First-principles data

F5RbTi [P6_3/m]
functional: r2SCAN+U
calculated band gap Eg: 5.91 eV

Al4B2O9 [P-3c1]
functional: DD-r2SCANH
calculated band gap Eg: 10.26 eV

BiO6RbTi2 [R3m]
functional: r2SCAN+rVV10
calculated band gap Eg: 2.91 eV

Cs2KAlAs2 [Ibam], start: r²SCAN
functional: GW (G₀W₀@r2SCAN)
calculated band gap Eg: 1.95 eV

P2Br7Cl11 [P1]
functional: r2SCAN+D4
calculated band gap Eg: 2.32 eV

AgPS3 [C2/m]
functional: DD-r2SCANH with spin-orbit coupling
calculated band gap Eg: 2.78 eV

CeO6Ta2 [Pmma]
functional: PBE
calculated band gap Eg: 0.00 eV

Fe3Cl8 [P1]
functional: r2SCAN
calculated band gap Eg: 0.26 eV

LaPaSe4 [P2/m]
functional: HSE06
calculated band gap Eg: 2.12 eV

IScSe [P3m1]
functional: r2SCAN+rVV10
calculated band gap Eg: 2.27 eV

defect chalcopyrite ZnGa2Se4 [I-4]
functional: an optimally tuned hybrid with spin-orbit coupling
calculated band gap Eg: 2.90 eV
experimental value: band gap 2.2 eV (defect chalcopyrite, 298 K, approximate)

Cs2IO6Sc [Fm-3m]
functional: HSE06
calculated band gap Eg: 3.08 eV